Q: What does PBE+D3 give for B2 ZnAg (+1% uniaxial strain along [111])?
A: The density of states within about 0.2 eV of the Fermi level is 0.250 states/eV per atom and the mean Fermi velocity is 14.07 10⁵ m/s.

Q: What does RPBE give for Ir3TiO8 in Cmmm (+2% uniaxial strain along [001])?
A: The density of states within about 0.4 eV of the Fermi level is 0.415 states/eV per atom.

Task: estimate the DFT-r2SCAN result for Fe3TeO6 in R3 (+1.5% uniaxial strain along [0001]).
Answer: density of states within about 0.2 eV of the Fermi level 0.508 states/eV per atom, spin polarisation near the Fermi level -17.25 % and largest spin moment on one atom 3.902 μB

Q: What does TPSS give for GeTiO3 in Pm-3m (remark: doubtful: it includes the strain energy of another functional's geometry)?
A: The formation energy is -2.07 eV per atom.

Task: estimate the HSE06@PBE result for scheelite-type WSrO4 (+3.6% uniaxial strain along [001], other dimensions held).
Answer: computed band gap 6.25 eV

Q: What does DFT (LDA) give for Zn3SeTe2 in P3m1 (+2% biaxial strain in the (0001) plane)?
A: The mean electron effective mass is 0.07 electron masses.

Q: What does Tersoff (force field) give for ordered Ge0.1875Si0.8125 in Pm (-0.75% biaxial strain in the (001) plane)?
A: The volume is 20.3 Å³ per atom.

Q: What does DFT-HSE06 give for Rb2Te in P63/mmc (at 1.5 GPa)?
A: The computed smallest direct gap is 2.750 eV.

Task: estimate the SevenNet-l3i5 (machine-learned potential) result for alpha′-InAg3 (+1.5% biaxial strain in the (110) plane).
Answer: lowest optical phonon at the zone centre (negative if imaginary) 66.07 cm⁻¹

Task: estimate the DFT-PBE result for Mg4As2O9 in P-3 (at 2 GPa).
Answer: computed band gap 1.58 eV

Q: What does DFT-PBEsol give for ordered CuGa0.5Al0.5O2 in P-3m1 (+2% biaxial strain in the (0001) plane, other dimensions held)?
A: The energy relative to the unstrained cell is 8.340 meV/atom and the mean in-plane stress, positive in tension is 6.434 GPa.

Task: estimate the PW91 result for WO3 in P4/nmm (+2.25% uniaxial strain along [001]).
Answer: energy relative to the unstrained cell 1.937 meV/atom and uniaxial stress, positive in tension 1.948 GPa

Q: What does DFT-r2SCAN give for HfPbO3 in P4mm (on the lattice of PbTiO3)?
A: The mean distance to the nearest neighbour is 2.068 Å and the mean distance from the Hf site to its 5 nearest neighbours is 1.984 Å.

Q: What does DFT-PBEsol give for rhombohedral BaTiO3 in R3m (+1.5% biaxial strain in the (0001) plane)?
A: The strain normal to the (0001) plane is -0.448 %.

Q: What does DFT-PBE give for ZnGeCl6 in R-3 (on the lattice of ZnSnCl6)?
A: The mean distance to the nearest neighbour is 2.390 Å and the mean distance from the Ge site to its 6 nearest neighbours is 2.368 Å.

Task: estimate the PBE+D3(BJ) result for ordered Sb2Se1.5Te1.5 in Pm (-1% uniaxial strain along [100]) (remark: doubtful: the gap is so narrow that the bands may be inverted).
Answer: hole mass (harmonic mean over directions) 0.561 m_e

Q: What does r2SCAN+rVV10 give for CSi3 in P3m1 (-1% biaxial strain in the (0001) plane)?
A: The density of states within about 0.2 eV of the Fermi level is 0.162 states/eV per atom.

Task: estimate the PET-MAD-S 1.6 (machine-learned potential) result for AlGa3In2Sb6 in Pmm2.
Answer: formation energy -0.23 eV per atom

Task: estimate the DFT (LDA) result for a sheet of Zr4SSeTe6.
Answer: work function 5.15 eV

Q: What does DFT-PBEsol give for PbF2 in P212121 (on the lattice of SnF2) (remark: doubtful)?
A: The hole mass (harmonic mean over directions) is 2.382 m_e.

Q: What does DFT-PBEsol give for CuCoSi2 in Pmn21?
A: The formation energy is -0.29 eV per atom.

Q: What does DFT (LDA) give for In3Ag2Au in Amm2?
A: The volume is 19.3 Å³ per atom.

Q: What does DFT-PBEsol give for BaMoS4 in I41/a (-2% uniaxial strain along [001])?
A: The hole mass (harmonic mean over directions) is 1.085 m_e, the energy relative to the unstrained cell is 1.202 meV/atom and the uniaxial stress, positive in tension is -0.639 GPa.

Task: estimate the PET-OMat-S (machine-learned potential) result for TiNbSi4 in Amm2.
Answer: formation energy -0.50 eV per atom